Simulation summary

We ran PBEsol on a neutral Pd-on-Sc antisite defect (Pd_Sc) in cubic Sc2PdCu [Fm-3m] (calculated in a cell of 32 atoms) and found that its density of states N(E) averaged over approximately EF ± 0.4 eV is 0.709 states/eV per atom. We ran MACE-MPA-0 (machine-learned potential) on trigonal PdAuIn2 [P-3m1] and found that its lowest zone-center optical phonon frequency (negative if imaginary) is 75.84 cm-1. When Nb substituting for Ge in A15 V3Ge [Pm-3n] (1 in 8) is calculated with r²SCAN+SOC (remark: doubtful: it includes the strain energy of another functional's geometry), the energy of substitution is 1.70 eV. We ran r2SCAN on tetragonal HfAgGe2 [P4/nmm] and found that its mean atomic volume is 17.7 Å3/atom. When Mn at the Ru position (Mn_Ru) in tetragonal Ti3Ru2Fe [P4/mmm] (25% Mn-doped) is calculated with r2SCAN, the a-axis lattice constant is 3.015 Å, the lattice parameter c is 9.037 Å, the average bond length at the dopant site (8 nearest neighbors) is 2.604 Å and the relative change in mean atomic volume is -1.721 %. We ran HSEsol+SOC on the (010) surface plane of orthorhombic Cs2PdTe2 [Immm] (8.2 Å thick layer) and found that its calculated bandgap is 1.55 eV. When Ca at the Rh position (Ca_Rh) in L12 TiRh3 (substitution level 1/24) is calculated with HSE06, the density of states N(E) averaged over approximately EF ± 0.4 eV is 0.572 states/eV per atom. When the (010) surface plane of monoclinic Ti2IrSi2 [C2/m] (5.8 Å thick layer) is calculated with HSE06, the density of states N(E) averaged over approximately EF ± 0.2 eV is 0.666 states/eV per atom. When a neutral Sb-on-Ge antisite defect (Sb_Ge) in orthorhombic Zr5Ge2Sb [Fmmm] (calculated in a cell of 32 atoms) is calculated with PBEsol, the density of states N(E) averaged over approximately EF ± 0.4 eV is 0.811 states/eV per atom. We ran MACE-MPA-0 (machine-learned potential) on orthorhombic Ta2WGe6 [C222] and found that its G_Hill is 111.5 GPa, its E_Hill is 276.9 GPa, its νH is 0.242, its polycrystalline longitudinal sound velocity is 5.359 km s⁻¹, its polycrystalline shear wave velocity is 3.128 km s⁻¹ and its elastic Debye temperature θD is 410.8 K. We ran PET-OMat-S (machine-learned potential) on P at the Ge position (P_Ge) in orthorhombic Si4C3Ge [Amm2] (substitution level 1/4) and found that its energy of substitution is -1.49 eV. We ran r2SCAN on a neutral Zn vacancy in YCuZnAl2 [I4mm] (25-atom cell, from the pure elements) and found that its defect formation energy is 1.63 eV. When Cs substituting for Rb (6-fold site) in Rb3RhH6 [Fm-3m] (1 in 12) is calculated with HSE06, the calculated largest Eg near the Fermi energy is 4.437 eV and the calculated HOMO-LUMO energy gap ΔEHL is 4.437 eV. We ran r2SCAN on the (010) surface plane of monoclinic Cu2CdGeSeTe3 [Cm] (8.5 Å thick layer) and found that its E_vac − E_VBM is 5.19 eV. We ran r2SCAN on rhombohedral tin monocarbide [R-3m] and found that its density of states N(E) averaged over approximately EF ± 0.4 eV is 0.094 states/eV per atom. When FeCo4Ni8 [C2/m] is calculated with EAM (force field), the bulk modulus B0 is 174 GPa. We ran r2SCAN on Ta at the Nb position (Ta_Nb) in cubic NbMnFeAl [F-43m] (substitution level 1/8) and found that its a-axis lattice constant is 6.141 Å, its average bond length at the dopant site (8 nearest neighbors) is 2.655 Å and its relative change in mean atomic volume is -0.160 %. When hexagonal ScTaN2 [P63/mmc] is calculated with PBEsol, the density of states N(E) averaged over approximately EF ± 0.2 eV is 0.022 states/eV per atom. We ran r²SCAN+rVV10 on a sheet of Ca2HgI4 [R-3m] (2 layers) and found that its cleavage energy is 0.18 J/m^2. We ran PBEsol on Sc substituting for Ba in Ba2LaTaO6 [R-3] (1 in 8) and found that its calculated largest Eg near the Fermi energy is 3.300 eV and its calculated HOMO-LUMO energy gap ΔEHL is 0.097 eV. When the (100) surface plane of perovskite GdVO3 (8.4 Å thick layer) is calculated with HSE06 (remark: not the ground state; doubtful), the calculated bandgap is 2.21 eV. We ran r2SCAN on Al at the Ga position (Al_Ga) (site 1 of 3) in orthorhombic Sr2Ir3AuGa4 [C222] (substitution level 1/12) and found that its energy of substitution is -0.36 eV. When trigonal Ta12S23Br [P31m] is calculated with rVV10, the density of states N(E) averaged over approximately EF ± 0.4 eV is 0.569 states/eV per atom. When a sheet of TiMoReS6 [Cm] (2 layers) is calculated with rVV10, the calculated bandgap is 0.00 eV. When the (10-10) surface of Ca2PbBr6 [P-31m] (12.6 Å film) is calculated with HSE06, the EA is 2.48 eV. We ran DD-RSH-CAM on a neutral H vacancy (site 4 of 5) in KMgH9C2O10 [P-1] (46-atom cell) and found that its calculated HOMO-LUMO energy gap ΔEHL is 7.277 eV, its total magnetization of the cell is 1 Bohr magnetons and its largest local magnetic moment (spin contribution) is 0.448 Bohr magnetons. When the (100) surface of Mn3Al2B2 [Cmmm] (7.1 Å film) is calculated with mTASK, the calculated bandgap is 0.00 eV. When orthorhombic NaSr2Pb2B3N6 [Fmmm] is calculated with SCAN (remark: doubtful: it includes the strain energy of another functional's geometry), the E_form is -0.77 eV/atom. When Ti4MoNi [P4/mmm] is calculated with SevenNet-0 (machine-learned potential), the E_form is -0.31 eV/atom. Experimentally, TiS3 (P21/m) has a band gap of 1.3 eV. We ran vdW-DF-C09 on TiS3 [P21/m] and found that its calculated largest Eg near the Fermi energy is 0.205 eV and its calculated HOMO-LUMO energy gap ΔEHL is 0.205 eV. When Ti substituting for Zr in ZrCuGe [Pnma] (1 in 8) is calculated with PBEsol, the density of states N(E) averaged over approximately EF ± 0.4 eV is 0.459 states/eV per atom. We ran MACE-MPA-0 (machine-learned potential) on the (11-20) surface plane of rhombohedral Pb3SnO6 [R-3] (5.9 Å thick layer) and found that its E_surf is 0.42 J/m^2.